Calculated properties

## Rb₂NbBr₆ [I4/mmm, tetragonal]
r²SCAN+rVV10 results
volume: 32.2 Å³/atom

## Rb2InTiBr6 [P21/c]
r²SCAN+U+rVV10 results
volume: 34.0 Å³/atom

## FeCo₂Ni [I4̄m2, tetragonal]
r2SCAN results
volume: 10.9 Å³/atom

## Sr₄GeN₄ [C2/c, monoclinic]
r2SCAN results
volume: 18.2 Å³/atom